DFT results

fcc Hf, (110) surface, 18.7 Å slab; rSCAN; E_vac − E_F 3.38 eV; vs observed: Hf (P63/mmc): work function 3.93 eV
orthorhombic ZrP2 (Pnma, #62), (010) surface, 3.5 Å slab; PBEsol; E_vac − E_F 4.46 eV
tetragonal Nb2Cr2CN (P4mm, #99), (110) surface, 8.6 Å slab; PBEsol (remark: doubtful); E_vac − E_F 4.21 eV
fcc Cu, (111) surface, 12.6 Å slab; RPBE; E_vac − E_F 4.61 eV; vs observed: work function 4.76 eV ((111) face, photoelectric)
hexagonal ScRuGe (P-62m, #189), (10-10) surface, 5.9 Å slab; r²SCAN; E_vac − E_F 3.89 eV
hexagonal LaY2 (P-6m2, #187), (11-20) surface, 5.4 Å slab; PBEsol; E_vac − E_F 2.92 eV
hexagonal MgTiB4 (P6/mmm, #191), (11-20) surface, 7.5 Å slab; LDA; E_vac − E_F 4.69 eV
orthorhombic MnCoB4 (Pmm2, #25), (110) surface, 4.7 Å slab; LDA (remark: doubtful); E_vac − E_F 5.34 eV
FeB-type TiSi (Pnma), (100) surface, 13.1 Å film; r²SCAN; E_vac − E_F 2.92 eV
SnMoS4, tantalum substituting for molybdenum (Ta_Mo) in a sheet, dopant: Ta, 25%; SCAN; E_vac − E_F 6.15 eV
hexagonal TiMoN2 (P-6m2, #187), (11-20) surface, 7.1 Å slab; LDA; E_vac − E_F 3.99 eV
orthorhombic TiIrO4 (Cmmm, #65), (100) surface, 6.4 Å slab; rev-vdW-DF2+U; E_vac − E_F 5.92 eV
orthorhombic VTaSe4 (Cmmm, #65), (100) surface, 8.7 Å slab; WC; E_vac − E_F 5.25 eV
trigonal NbSn3S8 (P-3m1, #164), nanosheet, 1L nanosheet; vdW-DF-C09; E_vac − E_F 5.91 eV
TiN, (110) slab, ~8 Å thick, outermost Ti replaced by Ta; PBE+rVV10L; E_vac − E_F 4.19 eV
NiH, (001) slab, ~9 Å thick, outermost Ni replaced by Li; PBE; E_vac − E_F 2.86 eV
monoclinic TaTi2Se6 (C2/m, #12), nanosheet, layer count 2; r2SCAN+rVV10; E_vac − E_F 5.19 eV
C, substitutional lithium dopant (Li_C) in a sheet, dopant: Li, 1.39%; PBE (remark: doubtful); E_vac − E_F 3.85 eV
orthorhombic TaWMo2 (Cmm2, #35), (010) surface, 4.6 Å slab; LDA; E_vac − E_F 4.46 eV
Hf4PtCd, (100) slab, film thickness ca. 12 Å, Miller indices {001} referred to the underlying tetragonal lattice; PBE; E_vac − E_F 4.16 eV
TiTaC (P3m1), (11-20) surface, 10.7 Å film; optB88-vdW; E_vac − E_F 3.62 eV
orthorhombic ordered Ga0.5Al0.5 (Aem2, #39), (100) surface, 9.1 Å slab; LDA; E_vac − E_F 4.21 eV
orthorhombic MnP (Pnma), (001) surface, 5.8 Å film; PBE; E_vac − E_F 5.05 eV
tetragonal RuAl2 (I4/mmm, #139), (110) surface, 13.4 Å slab; PBE; E_vac − E_F 4.39 eV
L12 PtNi3 (Pm-3m, #221), (111) surface, 6.2 Å slab; LDA; E_vac − E_F 5.48 eV
C54-TiSi2, (001) surface, 6.4 Å slab; LDA; E_vac − E_F 3.81 eV; vs observed: TiSi2 (Fddd): work function 3.95 eV
MnP-type NiSi (Pnma, #62), (001) surface, 11.2 Å slab; PBE; E_vac − E_F 4.46 eV; vs observed: NiSi (Pnma): work function 4.84 eV
hexagonal NaHg2 (P6/mmm, #191), (10-10) surface, 17.9 Å slab; LDA; E_vac − E_F 4.17 eV
hcp Ag, (11-20) surface, 5.7 Å slab; BLYP; E_vac − E_F 4.05 eV; vs observed: Ag (phase not stated): work function 4.5 eV (approximate value, before Cs deposition)
HfZr2Se6, arsenic substituting for selenium (As_Se) in a sheet, 1/24 substitution; PBEsol; E_vac − E_F 5.68 eV
ScNb2VB4 (Amm2), (010) surface, 6.6 Å film; PBE; E_vac − E_F 3.83 eV
hexagonal LaTiAl4 (P6/mmm, #191), (11-20) surface, 4.5 Å slab; PBE; E_vac − E_F 4.20 eV